Crystal	Case	Method	Result
gaseous Bi(SiH3)2	name: bis(silyl)bismuth	ωB97M-V//ωB97X-D3(BJ)	Bi 6p contribution to the orbital occupied by the extra electron at the optimized anion geometry 88 %; H 1s contribution to the orbital occupied by the extra electron at the optimized anion geometry 7 %; root-mean-square radius of the excess electron's orbital at the optimized anion geometry 2.0 Å
gaseous BiI2	name: bismuth diiodide	ωB97M-V//ωB97X-D3(BJ)	Bi 6p contribution to the orbital occupied by the extra electron at the optimized anion geometry 77 %; I 5p contribution to the orbital occupied by the extra electron at the optimized anion geometry 21 %; root-mean-square radius of the excess electron's orbital at the optimized anion geometry 2.2 Å
gaseous Bi(OH)3	name: trihydroxobismuth	ωB97M-V//ωB97X-D3(BJ)	Bi 6p contribution to the orbital occupied by the extra electron at the optimized anion geometry 78 %; O 2p contribution to the orbital occupied by the extra electron at the optimized anion geometry 19 %; root-mean-square radius of the excess electron's orbital at the optimized anion geometry 1.9 Å
gaseous BiBr2	name: bismuth dibromide	ωB97M-V//ωB97X-D3(BJ)	Bi 6p contribution to the orbital occupied by the extra electron at the optimized anion geometry 81 %; Br 4p contribution to the orbital occupied by the extra electron at the optimized anion geometry 17 %; root-mean-square radius of the excess electron's orbital at the optimized anion geometry 2.0 Å
gaseous BiCl3	name: bismuth trichloride	ωB97M-V//ωB97X-D3(BJ)	Bi 6p contribution to the orbital occupied by the extra electron at the optimized anion geometry 77 %; Cl 3p contribution to the orbital occupied by the extra electron at the optimized anion geometry 20 %; root-mean-square radius of the excess electron's orbital at the optimized anion geometry 2.0 Å
gaseous Bi(NH2)2	name: diamidobismuth	ωB97M-V//ωB97X-D3(BJ)	Bi 6p contribution to the orbital occupied by the extra electron at the optimized anion geometry 97 %; root-mean-square radius of the excess electron's orbital at the optimized anion geometry 2.0 Å
gaseous Bi(OtBu)3	name: tris(tert-butoxo)bismuth	ωB97M-V//ωB97X-D3(BJ)	Bi 6p contribution to the orbital occupied by the extra electron at the optimized anion geometry 74 %; O 2p contribution to the orbital occupied by the extra electron at the optimized anion geometry 19 %; root-mean-square radius of the excess electron's orbital at the optimized anion geometry 2.0 Å